Crystal & Case & Theory & Remark & Result \\
\hline
3C-SiC (space group F-43m) with 1.56% of the Si atoms replaced by Bi (7.6×10²⁰ cm⁻³) & periodic neutral impurities, r2SCAN lattice of the undoped host, spin-orbit coupling neglected & LAK on r2SCAN geometries & the same calculation in HSE06 missed its lab check & Fermi level above the valence band edge 2.522 eV; optical effective mass of the electrons 0.355 m_e; unscreened plasma energy 1.71 eV \\
SnO2 (P42/mnm) with Nb on 6.25% of the Sn sites (1.7×10²¹ cm⁻³) & periodic array of neutral dopants, at the undoped r2SCAN lattice, no spin-orbit coupling & TASK on r2SCAN geometries & the same calculation in HSE06 missed its lab check; dopant states pin the Fermi level, so the carrier count is an estimate & Fermi level above the valence band edge 3.153 eV; rise of the absorption edge 0.538 eV \\
GaN:Si (P63mc, [Si] = 1.2×10²¹ cm⁻³, 2.78% of Ga sites) & periodic neutral impurities, r2SCAN lattice of the undoped host, spin-orbit coupling neglected & HSE06 on r2SCAN geometries & this method missed its lab check & Fermi level above the valence band edge 4.422 eV; rise of the absorption edge 1.422 eV; optical effective mass of the electrons 0.440 m_e; unscreened plasma energy 1.96 eV \\
3C-SiC (F-43m) with Bi on 6.25% of the Si sites (3.0×10²¹ cm⁻³) & periodic array of neutral dopants, at the undoped r2SCAN lattice, no spin-orbit coupling & TASK on r2SCAN geometries & the same calculation in HSE06 missed its lab check & Fermi level above the valence band edge 2.964 eV; optical effective mass of the electrons 0.397 m_e; unscreened plasma energy 3.24 eV \\
β-Ga2O3 (C2/m) with substitutional Ta_Ga at a concentration of 1.6×10²¹ cm⁻³ (4.17% of Ga sites) & neutral dopant in a periodic supercell, site coordinated by 6 O, undoped r2SCAN lattice parameters, without SOC & LAK on r2SCAN geometries & the same calculation in HSE06 missed its lab check & Fermi level above the valence band edge 4.660 eV; rise of the absorption edge 1.428 eV; optical effective mass of the electrons 0.502 m_e; unscreened plasma energy 2.09 eV \\
GaAs (F-43m) with S on 6.25% of the As sites (1.4×10²¹ cm⁻³) & periodic array of neutral dopants, at the undoped r2SCAN lattice, no spin-orbit coupling & TASK on r2SCAN geometries & the same calculation in HSE06 missed its lab check; the Fermi level is uncertain; the sampled k-points may miss some valleys & Fermi level above the valence band edge 2.321 eV; rise of the absorption edge 0.878 eV \\
Zn-site-doped InGaZnO4 (R3m, Ti/(Ti + Zn) = 6.25 at.%, N_Ti = 7.7×10²⁰ cm⁻³) & crystalline, Ga and Zn in distinct layers, ordered neutral dopants, lattice constants fixed at pristine r2SCAN values, SOC neglected & TASK on r2SCAN geometries & the same calculation in HSE06 missed its lab check; the Fermi level is uncertain & Fermi level above the valence band edge 3.962 eV; rise of the absorption edge 1.325 eV \\
ZnO:Al (P6₃mc) with [Al] = 8.8×10²⁰ cm⁻³ (2.08% of Zn sites) & periodic neutral impurities, r2SCAN lattice of the undoped host, spin-orbit coupling neglected & TASK on r2SCAN geometries & the same calculation in HSE06 missed its lab check & Fermi level above the valence band edge 3.016 eV; rise of the absorption edge 1.068 eV; optical effective mass of the electrons 0.433 m_e; unscreened plasma energy 1.68 eV \\
cubic In2O3 (space group Ia-3) in which W replaces 3.12% of the In atoms (9.5×10²⁰ cm⁻³) & uncharged dopants in a regular array, each next to 6 oxygen atoms, r2SCAN lattice as before doping, point symmetry 2 at the dopant, SOC ignored & TASK on r2SCAN geometries & the same calculation in HSE06 missed its lab check; another form is close in energy, and other methods may prefer it & Fermi level above the valence band edge 3.793 eV; rise of the absorption edge 1.136 eV; optical effective mass of the electrons 0.408 m_e; unscreened plasma energy 1.80 eV \\
Zn-site-doped InGaZnO4 (R3m, Sb/(Sb + Zn) = 6.25 at.%, N_Sb = 7.7×10²⁰ cm⁻³) & host crystal with unmixed Ga and Zn layers at its undoped r2SCAN lattice constants, regularly spaced neutral dopants on sites with mirror symmetry only, without spin-orbit effects & r2SCAN & the same calculation in HSE06 missed its lab check; the Fermi level is uncertain & Fermi level above the valence band edge 2.881 eV; rise of the absorption edge 1.140 eV \\
ZnO:Br (P63mc, [Br] = 1.2×10²¹ cm⁻³, 2.78% of O sites) & periodic neutral impurities, r2SCAN lattice of the undoped host, spin-orbit coupling neglected & HSE06 on r2SCAN geometries & this method missed its lab check & Fermi level above the valence band edge 3.613 eV; rise of the absorption edge 1.244 eV; optical effective mass of the electrons 0.436 m_e; unscreened plasma energy 1.93 eV \\
3C-SiC (F-43m) containing 3.0×10²¹ cm⁻³ of substitutional As_Si (6.25% of the Si sublattice) & periodic neutral impurities, r2SCAN lattice of the undoped host, spin-orbit coupling neglected & r2SCAN & the same calculation in HSE06 missed its lab check & Fermi level above the valence band edge 2.647 eV; optical effective mass of the electrons 0.426 m_e; unscreened plasma energy 3.13 eV \\
4H-SiC (P63mc) with P on 2.08% of the Si sites (1.0×10²¹ cm⁻³) & periodic array of neutral dopants, site beside 4 C (quasi-cubic), at the undoped r2SCAN lattice, site symmetry 3m, no spin-orbit coupling & TASK on r2SCAN geometries & the same calculation in HSE06 missed its lab check; another form is close in energy, and other methods may prefer it & Fermi level above the valence band edge 3.301 eV; optical effective mass of the electrons 0.423 m_e; unscreened plasma energy 1.81 eV \\
ZnO:Y (P63mc, [Y] = 2.6×10²¹ cm⁻³, 6.25% of Zn sites) & periodic neutral impurities, r2SCAN lattice of the undoped host, spin-orbit coupling neglected & HSE06 on r2SCAN geometries & this method missed its lab check & Fermi level above the valence band edge 4.101 eV; rise of the absorption edge 1.826 eV; optical effective mass of the electrons 0.532 m_e; unscreened plasma energy 2.62 eV \\
Si3Ge (P-4m2) with P on 2.08% of the Ge sites (2.5×10²⁰ cm⁻³) & ordered alloy, periodic array of neutral dopants, at the undoped r2SCAN lattice, no spin-orbit coupling & r2SCAN & the same calculation in HSE06 missed its lab check; the sampled k-points may miss some valleys & Fermi level above the valence band edge 0.781 eV; optical effective mass of the electrons 0.441 m_e; unscreened plasma energy 0.886 eV \\
β-Ga2O3 (C2/m) with substitutional Zr_Ga at a concentration of 1.6×10²¹ cm⁻³ (4.17% of Ga sites) & charge-neutral periodic doping, site bonded to 6 oxygen atoms, cell fixed to the undoped r2SCAN lattice, dopant site symmetry m, no spin-orbit interaction & r2SCAN & the same calculation in HSE06 missed its lab check & Fermi level above the valence band edge 4.407 eV; rise of the absorption edge 1.455 eV; optical effective mass of the electrons 0.492 m_e; unscreened plasma energy 2.11 eV \\
ZnO:F (P63mc, [F] = 1.2×10²¹ cm⁻³, 2.78% of O sites) & periodic neutral impurities, r2SCAN lattice of the undoped host, spin-orbit coupling neglected & TASK on r2SCAN geometries & the same calculation in HSE06 missed its lab check & Fermi level above the valence band edge 3.103 eV; rise of the absorption edge 1.177 eV; optical effective mass of the electrons 0.464 m_e; unscreened plasma energy 1.87 eV \\
ZnO:In (P63mc, [In] = 1.2×10²¹ cm⁻³, 2.78% of Zn sites) & periodic neutral impurities, r2SCAN lattice of the undoped host, spin-orbit coupling neglected & HSE06 on r2SCAN geometries & this method missed its lab check & Fermi level above the valence band edge 3.445 eV; rise of the absorption edge 1.076 eV; optical effective mass of the electrons 0.443 m_e; unscreened plasma energy 1.91 eV \\
InAs (F-43m) with Sn replacing 3.7% of the In atoms (6.6×10²⁰ cm⁻³) & neutral dopants in a periodic supercell, lattice constants fixed at the undoped r2SCAN+rVV10 values, without SOC & HSE06 on r2SCAN geometries & this method missed its lab check; the Fermi level is uncertain; the sampled k-points may miss some valleys & Fermi level above the valence band edge 1.707 eV; rise of the absorption edge 1.436 eV \\
SnO2:Ta (P42/mnm, 6.25% of the Sn sublattice, [Ta] = 1.7×10²¹ cm⁻³) & periodic neutral impurities, r2SCAN lattice of the undoped host, spin-orbit coupling neglected & r2SCAN & the same calculation in HSE06 missed its lab check; the Fermi level is uncertain & Fermi level above the valence band edge 3.390 eV; rise of the absorption edge 1.840 eV \\
Si-site P-doped Si3Ge (P-4m2, P/(P+Si) = 0.694%, N_P = 2.5×10²⁰ cm⁻³) & ordered alloy, periodic array of neutral dopants, site beside 4 Si, at the undoped r2SCAN lattice, site symmetry -42m, no spin-orbit coupling & TASK on r2SCAN geometries & the same calculation in HSE06 missed its lab check; another form is close in energy, and other methods may prefer it; the sampled k-points may miss some valleys & Fermi level above the valence band edge 1.044 eV; optical effective mass of the electrons 0.445 m_e; unscreened plasma energy 0.882 eV \\
diamond-cubic Si (Fd-3m) with 3.12% of its atoms replaced by Te (1.5×10²¹ cm⁻³) & periodic neutral impurities, r2SCAN lattice of the undoped host, spin-orbit coupling neglected & HSE06 on r2SCAN geometries & this method missed its lab check & Fermi level above the valence band edge 1.478 eV \\
antimony-doped SnO2 (P42/mnm) with [Sb_Sn] = 8.6×10²⁰ cm⁻³ (3.12% of that sublattice) & periodic neutral impurities, r2SCAN lattice of the undoped host, spin-orbit coupling neglected & r2SCAN & the same calculation in HSE06 missed its lab check & Fermi level above the valence band edge 2.781 eV; rise of the absorption edge 1.158 eV; optical effective mass of the electrons 0.378 m_e; unscreened plasma energy 1.77 eV \\
SiGe (F-43m) with P replacing 3.12% of the Si atoms (7.3×10²⁰ cm⁻³) & ordered alloy phase, periodic dopants in the neutral charge state, undoped r2SCAN lattice vectors, spin-orbit effects omitted & LAK on r2SCAN geometries & the same calculation in HSE06 missed its lab check & Fermi level above the valence band edge 1.307 eV; optical effective mass of the electrons 0.406 m_e; unscreened plasma energy 1.58 eV \\
R3m-phase InGaZnO4 doped on the Zn site at Ge/(Ge + Zn) = 11.1 at.% (1.4×10²¹ Ge atoms/cm³) & crystalline, Ga and Zn in distinct layers, ordered neutral dopants, lattice constants fixed at pristine r2SCAN values, SOC neglected & HSE06 on r2SCAN geometries & this method missed its lab check & Fermi level above the valence band edge 4.716 eV; rise of the absorption edge 1.728 eV; optical effective mass of the electrons 0.568 m_e; unscreened plasma energy 2.57 eV \\
GaN:Se (P63mc, [Se] = 1.2×10²¹ cm⁻³, 2.78% of N sites) & periodic neutral impurities, r2SCAN lattice of the undoped host, spin-orbit coupling neglected & r2SCAN & the same calculation in HSE06 missed its lab check & Fermi level above the valence band edge 3.617 eV; rise of the absorption edge 1.479 eV; optical effective mass of the electrons 0.469 m_e; unscreened plasma energy 1.89 eV \\
3C-SiC (F-43m) with Te on 0.926% of the Si sites (4.5×10²⁰ cm⁻³) & periodic array of neutral dopants, at the undoped r2SCAN lattice, no spin-orbit coupling & r2SCAN & the same calculation in HSE06 missed its lab check & Fermi level above the valence band edge 2.093 eV; optical effective mass of the electrons 0.361 m_e; unscreened plasma energy 1.85 eV \\
SnO2:H (P42/mnm, 2.08% of the O sublattice, [H] = 1.1×10²¹ cm⁻³) & periodic neutral impurities, r2SCAN lattice of the undoped host, spin-orbit coupling neglected & r2SCAN & the same calculation in HSE06 missed its lab check; the Fermi level is uncertain & Fermi level above the valence band edge 2.982 eV; rise of the absorption edge 1.388 eV \\
ZnO:Sb (P63mc, [Sb] = 1.2×10²¹ cm⁻³, 2.78% of Zn sites) & periodic doping, neutral charge state, lattice vectors held at pristine r2SCAN values, 3m symmetry at the dopant, SOC off & LAK on r2SCAN geometries & the same calculation in HSE06 missed its lab check; another form is close in energy, and other methods may prefer it & Fermi level above the valence band edge 2.651 eV; rise of the absorption edge 1.324 eV; optical effective mass of the electrons 0.539 m_e; unscreened plasma energy 1.73 eV \\
phosphorus-doped 4H-SiC (P6_3mc) containing 3.0×10²¹ cm⁻³ of substitutional P_Si (6.25% of that sublattice) & ordered neutral k-site dopants, 4 C neighbors, undoped-host lattice (r2SCAN), site sym. 3m, w/o SOC & r2SCAN & the same calculation in HSE06 missed its lab check; another form is close in energy, and other methods may prefer it; the Fermi level is uncertain & Fermi level above the valence band edge 2.968 eV \\
SiGe (F-43m) with P replacing 0.926% of the Ge atoms (2.2×10²⁰ cm⁻³) & ordered alloy phase, periodic dopants in the neutral charge state, undoped r2SCAN lattice vectors, spin-orbit effects omitted & r2SCAN & the same calculation in HSE06 missed its lab check & Fermi level above the valence band edge 0.865 eV; optical effective mass of the electrons 0.322 m_e; unscreened plasma energy 0.963 eV \\
InGaZnO4 (R3m) with Sn on 25% of the In sites (3.1×10²¹ cm⁻³) & crystal with Ga and Zn in separate layers, periodic array of neutral dopants, at the undoped r2SCAN lattice, no spin-orbit coupling & TASK on r2SCAN geometries & the same calculation in HSE06 missed its lab check; the Fermi level is uncertain & Fermi level above the valence band edge 4.173 eV; rise of the absorption edge 1.511 eV \\